formula & case & theory & remark & result \\
\hline
trimethylsilylated α-cristobalite SiO$_2$(101) (2.4 OSiMe3/nm², 2.4 OH/nm²) & O atom (in a molecule with no bond to the surface; bonded to C; accepting 2 H bonds from O) of intact adsorbed 2,2,6,6-tetramethyl-3,5-heptanedione (enol), coverage 0.61 per nm² & HSE06 ΔSCF on r2SCAN+rVV10 geometries & not checked against measurements; one of several forms of this termination & core-level O 1s binding-energy shift (relative to O bonded to C in gaseous Hthd) 0.00 eV \\
ZnO & Rh incorporated on the Zn sublattice, charge +2, spin 1/2, about Cs symmetry, nucleus: O with 4 Zn at 1.94 to 1.98 Å, 4.95 Å from the atom with the most spin, mean of 2 alike & HSE06 & - & isotropic ¹⁷O hyperfine coupling a -3.05 MHz; axial ¹⁷O hyperfine coupling b (A∥ = a + 2b) -1.35 MHz; quadrupole coupling eQVzz/h of ¹⁷O -0.46 MHz; field-gradient asymmetry η 0.10; net spin on the atom (in its Voronoi cell) 0.007 electrons; net p spin on the atom (in its PAW sphere) 0.007 electrons \\
InSb & interstitial Ni atom, in the growth that favours it most, with chemical potentials relative to the elements of -0.32 eV for Ni & r2SCAN+rVV10 with HSE06 band edges & an unsure finite-size correction; a lower state may be missing; not checked against measurements & formation energy with Fermi level at valence band top (charge +1) 1.63 eV; formation energy with Fermi level at valence band top (charge 0) 1.91 eV; formation energy with Fermi level in mid gap 1.81 eV \\
clean (10$\bar{1}$0) facet of GaN & ordered monolayer of the carboxylic acid C7H5F9O2 (R-COOH → RCOO* + H*, R = 1H,1H,2H,2H-perfluorohexyl, H* on a surface anion), 2.43 molecules per nm², 2 per cell & BEEF-vdW on rev-vdW-DF2 geometries & this kind of calculation missed its lab check; such changes were mostly too negative & change in work function on coating (the step in the vacuum level, with no band bending) -0.01 eV \\
atomic H adsorbed on Si-terminated Mo3Si(110) precovered with 17.7 Mo per nm² & 1.35 nm² cell & rev-vdW-DF2 & - & net Bader charge on the adsorbate -0.47 e; work function change on adsorption 0.10 eV; highest harmonic wavenumber of the adsorbate 1186 cm-1 \\
fluorinated monoclinic HfO2(001), with 7.6 bridging F per nm² & C atom (bonded to 2 H and C, and to Hf of the surface) of intact adsorbed C2H4, coverage 0.95 per nm² & r2SCAN on r2SCAN+rVV10 geometries & one of several forms of this termination; the surface is metastable, as it has a lower form & Bader charge of C (ground state) -0.05 e; Bader charge of C (with the core hole, counting its charge) -1.28 e; adsorbate's gain of Bader electrons with the core hole (which overstates the charge transfer) 0.15 \\
reaction NiCp(NO)* → Ni(Cp)* + NO* on Ni-terminated δ-Ni2Si(100) (axes b < a < c) precovered with 3.8 Cl per nm² & 1.05 nm² cell & harmonic transition-state theory on rev-vdW-DF2 & this method missed its lab check on clean surfaces' barriers; the layer rearranges into a higher form than its reference, and a lower one may exist; may be too fast, as any rise to the separated fragments isn't counted & log10 of the reaction probability per collision from the gas (300 °C, if the layer doesn't block it) 0.0 \\
InGaZnO$_4$ (R3m) containing 1.4×10²¹ cm⁻³ of Ta_Zn defects (11.1% of Zn sites) & crystal with Ga and Zn in separate layers, periodic array of neutral dopants, at the undoped r2SCAN lattice, site symmetry m, no spin-orbit coupling & r²SCAN & not checked against measurements; another form is close in energy, and other methods may prefer it & mean energy of the lowest majority-spin Ta d level in the conduction band (above the valence band edge) 3.48 eV; bottom of the lowest majority-spin Ta d level in the conduction band (above the valence band edge) 3.44 eV; top of the lowest majority-spin Ta d level in the conduction band (above the valence band edge) 3.52 eV; filling of the lowest majority-spin Ta d level in the conduction band 100 %; share on Ta of the lowest majority-spin Ta d level in the conduction band 71 % \\
amorphous Ga-Zn-O with Ga:Zn = 1:2 & O atom (bonded to 2 Ga and 1 Zn; 3.84 Å from the defect) at interstitial H (charge -1; as a hydroxyl; nearest metals Ga at 2.3 Å, Zn at 2.4 Å, Zn at 2.6 Å, Zn at 2.7 Å and Zn at 3.0 Å) & LAK on r2SCAN geometries & such values missed their lab check; a learned potential made the glass; metals trap two of the electrons, and in HSE06 such forms are almost never as stable as charge +1; includes a lasting rearrangement of the glass & quadrupole coupling C_Q of ¹⁷O 4.37 MHz \\
hexagonal GeO$_2$ & Mo incorporated on the Ge sublattice & HSE06 & less sure for a partly filled d or f shell; the host's gap may be too narrow & transition level below conduction band (+1/0) 1.68 eV \\
amorphous In-Ga oxide (In:Ga = 1:2) & O atom (bonded to 1 In and 2 Ga; 2.81 Å from the defect) at an O vacancy with one H 2.3 Å away (charge -1; as H on metal; the missing O was bonded to 1 In and 3 Ga; the metals nearest to the vacant site are Ga at 1.6 Å, Ga at 1.7 Å, Ga at 2.3 Å, In at 2.7 Å and Ga at 3.3 Å) & r²SCAN & such values missed their lab check; a learned potential made the glass; metals trap two of the electrons, and in HSE06 such forms are almost never as stable as charge +1 & quadrupole coupling C_Q of ¹⁷O 5.67 MHz; field-gradient asymmetry η 0.47 \\
clean Rh(111) single-crystal surface & ordered monolayer of the thiol C11H22S (R-SH → RS* + ½ H2, R = undec-10-enyl), 4.02 molecules per nm², 1 per cell & optB88-vdW on rev-vdW-DF2 geometries & this kind of calculation missed its lab check; such changes were mostly too negative; noisy by about 0.05 eV & change in work function on coating -1.29 eV \\
Si–H bond cleavage in the silicon cluster model Si(SiH$_3$)(OH)$_2$-H by NH$_2$O⁻ in aqueous solution & 3 further explicit waters, etchant at 1 mol/L, associative path & ωB97M-V/C-PCM//B3LYP-D4 & this method missed its lab check; the change with temperature is unreliable; a lower path may exist & log10 of the Eyring rate per bond in s⁻¹ (80 °C, 1 mol/L of etchant) 3.4 \\
H-covered Si(001)-2×1 & reaction GeH3SiH3(g) + H* → GeH3* + SiH4(g) (exchange with a surface group; the molecule's Ge atom gives one of its own H atoms to the leaving group, and takes the surface's) at a surface Si atom, 2.36 nm² cell & rev-vdW-DF2//r2SCAN+rVV10 & not checked against measurements & adsorption energy before reaction (negative if bound) -0.38 eV; reaction energy (from the separated reactants to the separated products) -0.32 eV; reaction energy (from the separated reactants to the adsorbed products, before desorption) -0.48 eV; desorption energy of the gaseous product 0.17 eV \\
gaseous InMe(nPr) & name: methyl(propyl)indium & binary-encounter-Bethe (BEB) theory on G0W0 levels//ωB97X-D3(BJ) & not checked against measurements & electron-impact ionization rate coefficient (Maxwellian electrons, kT = 2 eV) 1e-15 m³/s; electron-impact ionization rate coefficient (Maxwellian electrons, kT = 3 eV) 5.8e-15 m³/s; electron-impact ionization rate coefficient (Maxwellian electrons, kT = 5 eV) 2.9e-14 m³/s; electron-impact ionization rate coefficient (Maxwellian electrons, kT = 10 eV) 1.3e-13 m³/s \\
clean Pd(111) single-crystal surface & ordered monolayer of the carboxylic acid C9H18O2 (R-COOH → RCOO* + ½ H2, R = octyl) & BEEF-vdW on rev-vdW-DF2 geometries & not checked against measurements; r2SCAN+rVV10's magnetism here may be an artefact; a small difference, which magnifies errors & reaction energy per added molecule (on going from 3.81 to 4.36 per nm², negative if favourable) -0.2 eV; reaction energy per added molecule (on going from 4.36 to 5.09 per nm², negative if favourable) 0.3 eV \\
N$_2$O adsorption on OH- and H-covered Ge(100)-2×1, one OH and one H per dimer, all OH on the same side of the row & coverage 0.78 per nm², intact & r2SCAN+rVV10 & at best metastable, as a reacted form is lower in r2SCAN+rVV10 & deformation energy of the surface 0.06 eV; deformation energy of the adsorbate 0.00 eV; interaction energy of the deformed adsorbate and surface -0.36 eV; nonlocal dispersion term of the adsorption energy -0.14 eV; zero-point energy change on adsorption 0.02 eV; highest harmonic wavenumber of the adsorbate 2351 cm-1 \\
Bi diffusion along the coincidence interface of Cu(111) with N-terminated WC-type TaN(0001) & matched at 4:3 surface cells, rotated by 30°, TaN strained by -0.6% and -0.6% & RPBE & the same calculation in r2SCAN missed its lab check; an idealized interface & energy of the substitutional Bi above the most stable state of Bi there 0.30 eV; energy of the pair of substitutional Bi and a vacancy on Cu sites above the most stable state of Bi there 0.00 eV \\
gaseous Fe(C8H10O4)(CO)3 (C8H10O4 has SMILES C=C(C(=C)C(=O)OC)C(=O)OC) & from the crystal with space group P21/c, 4 formula units per primitive cell & rev-vdW-DF2 & - & dipole moment 4.03 D; lowest harmonic wavenumber 31 cm-1; mean Fe-C bond length 1.947 Å \\
amorphous In-Ga-Zn oxide (In:Ga:Zn = 3:2:1) & O atom (bonded to 2 In, 1 Ga and 1 Zn; 3.15 Å from the defect) at an O vacancy (charge 0; the missing O was bonded to 2 In and 2 Ga; nearest metals Ga at 1.7 Å, Ga at 1.8 Å, In at 2.0 Å, In at 2.4 Å and In at 3.5 Å) & r²SCAN & not checked against measurements; a learned potential made the glass; includes a lasting rearrangement of the glass; with the core hole its sign may differ & initial-state O 1s binding-energy shift (relative to its element's mean in the defect-free film) 0.51 eV; initial-state O 1s binding-energy shift (relative to the same atom without the defect) 0.04 eV \\
O-deficient, Na-doped monoclinic ZrO$_2$ (P21/c), 6.25% of cation sites holding Na and 4.69% of O sites empty for charge neutrality & stress-free, one quasi-random Zr30Na2O61 cell & r2SCAN+rVV10 & - & mean static permittivity (at fixed strain) 18.8; lowest principal static permittivity (at fixed strain) 16.1; middle principal static permittivity (at fixed strain) 19.6; highest principal static permittivity (at fixed strain) 20.6 \\
wurtzite-phase Al$_{0.67}$Sc$_{0.33}$N(0001) layer between two molybdenum (110) contacts held at the same potential & 8 cation planes thick, ordered alloy with zigzag chains of the rarer cation, bcc Mo strained to fit the film, abrupt single-domain model, with Al in place of the metal of the electrode's first plane at its top interface, polarized away from the top interface & RPBE on r2SCAN+rVV10 geometries & the same calculation in HSE06 missed its lab check; an electrode reconstructed & electron barrier (interface that the polarization points away from) 0.62 eV; electron barrier (interface that the polarization points toward) 1.32 eV; hole barrier (interface that the polarization points away from) 2.45 eV; hole barrier (interface that the polarization points toward) 1.76 eV \\
sinoite (Si$_2$N$_2$O) & complex of a N-on-O antisite defect and an O-on-N antisite defect, charge +1, spin 1/2, about C1 symmetry, nucleus: N with 3 Si at 1.71 to 1.73 Å, 2.76 Å from the atom with the most spin & r2SCAN on HSE06 geometries & - & quadrupole coupling eQVzz/h of ¹⁴N -1.80 MHz; net spin on the atom (in its Voronoi cell) 0.043 electrons \\
MgZnO$_2$ (Pmc21) with Si replacing 12.5% of the Mg atoms, i.e. 2.6×10²¹ Si atoms per cm³ & ordered alloy, periodic array of neutral dopants, at the undoped r2SCAN lattice, no spin-orbit coupling & LAK on r2SCAN geometries & the same calculation in HSE06 missed its lab check & optical effective mass along a (undoped host with as many electrons in rigid bands) 0.721 m_e; optical effective mass along b (undoped host with as many electrons in rigid bands) 0.814 m_e; optical effective mass along c (undoped host with as many electrons in rigid bands) 0.701 m_e \\
cyclo[C(CHCH)CHCHCHCH]* on Al-terminated Ni$_2$Al$_3$(10$\bar{1}$1) & - & rev-vdW-DF2 & this method missed its lab check & formation energy (against CH4(g) and H2(g)) 6.48 eV \\
the reaction CH3CH2OH* → CH3CHOH* + H* on Mo(110) precovered with 3.6 PF3 per nm² & 1.12 nm² cell & RPBE//rev-vdW-DF2 & not checked against measurements & reaction energy (each species adsorbed separately) 0.28 eV \\
the reaction Al(N(CH3)2)3* → Al(N(CH3)2)2* + N(CH3)2* on Al-terminated θ-CuAl2(001) precovered with 3.3 (Cp) per nm² & 1.83 nm² cell & rev-vdW-DF2 & this method missed its lab check on clean surfaces' barriers; the surface itself rearranges; the layer rearranges into a higher form than its reference, and a lower one may exist; the search may have missed a lower arrangement of the layer; it binds differently on the clean surface & energy of the transition state less that on the clean surface, both relative to the gas 2.53 eV \\
one N$_2$ molecule on free-standing monolayer H-phase MoS$_2$ with a seven-atom vacancy of one Mo and its six S neighbours & at the transition state for passing through & r2SCAN+rVV10 & the gas bonds to the opening on its way, and may stay there; the molecule can also react with the sheet; within the noise & harmonic wavenumber of the guest with the sheet held still (4th highest mode) 90 cm-1; harmonic wavenumber of the guest with the sheet held still (5th highest mode) 48 cm-1; imaginary wavenumber along the path with the sheet held still 68 cm-1 \\
amorphous In-Ga-O with In:Ga = 2:1 & In atom (bonded to 6 O; 3.16 Å from the defect) at interstitial H (charge -1; as H on metal; nearest metals In at 1.8 Å, In at 2.3 Å, Ga at 2.5 Å, In at 3.2 Å and Ga at 3.5 Å) & r²SCAN & not checked against measurements; a learned potential made the glass; usually not the lowest form at this charge; without the cell's charged background, about 0.2 eV higher per unit of positive charge; with the core hole its sign may differ & initial-state In 1s binding-energy shift (relative to its element's mean in the defect-free film) -0.24 eV; initial-state In 1s binding-energy shift (relative to the same atom without the defect) -0.08 eV \\
α-Al$_2$O$_3$ & Au incorporated on the Al sublattice, charge 0, spin 1, about C3 symmetry, nucleus: Au with 6 O at 2.06 to 2.16 Å, part of the defect and with the most spin & DD-PBE0 on HSE06 geometries & - & net spin on the atom (in its Voronoi cell) 0.993 electrons \\
β-Si$_3$N$_4$ & complex of a N monovacancy and an interstitial H atom, on the N site with 3 Si neighbours at a mean 1.73 Å, net spin 0 μB at charge 0 and 1 μB at charge -1, in a metastable form at charge -1 & HISS + one-dimensional multiphonon theory with HSE06 coupling & one charge is never the lowest (negative U); such values missed their lab check badly, and real capture can be far faster & direct multiphonon capture cross-section at 300 K (electron capture at charge 0) 2.8e-16 cm² \\
bare Si0.5Ge0.5(100), with buckled dimers (p(2×2)) & surface Si atom (bonded to 3 Ge, and to Cl of the adsorbate; 0.6 Å below the adsorbate-free surface's top heavy atom) beside intact adsorbed TaCl5, coverage 0.82 per nm² & r2SCAN+rVV10 & one random arrangement of the alloy; partly dissociated, with a bond stretched by over 18% & shortest bond length Si-Ge 2.40 Å; longest bond length Si-Ge 2.42 Å; bond length Si-Cl (to the adsorbate) 2.19 Å \\